Calculated properties

- SiGe (Cm): SevenNet-l3i5 (machine-learned potential) energy of formation 0.01 eV per atom
- ordered CsI0.5Br0.5 (Fm-3m): r²SCAN bulk modulus 13 GPa
- HgIn2Te4 (Aem2): DFT-LDA computed band gap 0.28 eV [observed: HgIn2Te4 (phase not stated): band gap 0.9 eV (indirect)]
- ordered Sn0.5Ge0.5Se2, two-dimensional structure: GGA-PBE (remark: doubtful: the gap is so narrow that the bands may be inverted) mean electron mass 0.37 electron masses
- ordered In0.5Al0.5N (P-4m2): PET-OMat-S (machine-learned potential) elastic constant C44 108.8 GPa, Poisson's ratio (Hill average) 0.276, Vickers hardness (empirical estimate) 12.14 GPa, longitudinal speed of sound in a polycrystal 6.948 km/s, transverse speed of sound in a polycrystal 3.868 km/s, elastic Debye temperature 543.7 K
- tetragonal BaTiO3 (P4mm), -2% uniaxial strain along [100]: HSE computed smallest direct gap 3.855 eV [observed: unstrained BaTiO3 (P4mm): smallest direct gap 3.05 eV (298 K, optical absorption)]
- ordered W0.5Mo0.5Co3 (P-6m2), uniaxial [11-20] strain of -1%: GGA-PBE mean transverse strain 0.261 %
- ordered Mo0.25W0.75Te2 (Imm2), uniaxial [001] strain of -1.5%: r²SCAN (remark: doubtful) mean electron mass 0.44 electron masses
- ε-iron monosilicide (P2_13), biaxially strained by -1% in the (111) plane: GGA-PBEsol volume 10.7 Å³ per atom
- Ga2Al2N3Sb (Pm): r²SCAN volume 14.9 Å³ per atom
- PdTe2 (P-3m1), +0.8% biaxial strain in the (0001) plane: GGA-PBE density of states within about 0.2 eV of the Fermi level 0.485 states/eV per atom, mean Fermi velocity 6.497 10⁵ m/s, energy relative to the unstrained cell 1.052 meV/atom, mean in-plane stress, positive in tension 0.843 GPa
- InGaSe2 (P-3m1): HSE06@PBE computed smallest direct gap 1.028 eV
- CdAl4As4S (R3m): DFT-LDA (remark: doubtful: it includes the strain energy of another functional's geometry) energy of formation -0.52 eV per atom
- 1T-hafnium diselenide, uniaxial [11-20] strain of -1.5%: PET-OMat-S+D3(BJ) (machine-learned potential) lowest optical phonon at the zone centre (negative if imaginary) 86.73 cm⁻¹
- ordered MoSe1.25S0.75 (Cm): r2SCAN+D3(BJ) lattice constant a 11.26 Å, lattice constant b 6.505 Å, lattice constant c 7.452 Å, density 6.194 g/cm³, mean distance to the nearest neighbour 2.452 Å, β of the conventional cell 120.8 °
- AlGaZnO4 (R3m): revTPSS computed band gap 1.76 eV
- HfPtSi2 (Pmc2_1): DFT-LDA (remark: doubtful: it relaxed to a cell whose proportions differ from the given one's by over 8%) density of states within about 0.2 eV of the Fermi level 0.467 states/eV per atom
- stannite-type Cu2FeGeS4, uniaxial [001] strain of -1.6%: GGA-PBE (remark: not the ground state) net moment 0.49 μB per atom
- ordered TiCl1.5I1.5 (Amm2): DFT-LDA net moment 0.03 μB per atom
- LiScSe2 (Imma): DFT-LDA hole mass (harmonic mean over directions) 0.341 m_e, shear modulus (Hill average) 43.03 GPa, Young's modulus (Hill average) 106.1 GPa, highest zone-centre vibration of the computed cell 285.1 cm⁻¹, Poisson's ratio (Hill average) 0.233, longitudinal speed of sound in a polycrystal 5.209 km/s
- CrTiCN (R3m), -3% biaxial strain in the (0001) plane: DFT-LDA density of states within about 0.2 eV of the Fermi level 0.656 states/eV per atom, mean Fermi velocity 2.399 10⁵ m/s
- Sr-åkermanite (Sr2MgSi2O7) (P-421m): PBE+D3(BJ) (remark: doubtful: it includes the strain energy of another functional's geometry) energy of formation -3.08 eV per atom [observed: formation enthalpy -921.74 kcal/mol (298 K)]
- InGaAl2O6 (Cm), biaxially strained by -3% in the (010) plane: PET-OMat-S (machine-learned potential) volume 10.7 Å³ per atom
- ordered Si0.75Ge0.25O2 (C2), shear strain of +2.25% between the [010] and [001] directions: GGA-PBEsol mean distance to the nearest neighbour 1.633 Å, shortest distance from Si to its first shell of neighbours 1.618 Å, longest distance from Si to its first shell of neighbours 1.633 Å